[LAK on r²SCAN geometries] non-crystalline InGaZnO4, O atom (bonded to 1 In, 1 Ga and 2 Zn; 3.05 Å from the defect) at an O vacancy holding two H (charge +2; as one H on metal and a hydroxyl; the missing O was bonded to 3 In; nearest metals In at 2.0 Å, In at 2.1 Å, In at 2.3 Å, Zn at 3.1 Å and In at 3.2 Å) (remark: such values missed their lab check; a learned potential made the glass): NQCC C_Q for ¹⁷O = -1.49 MHz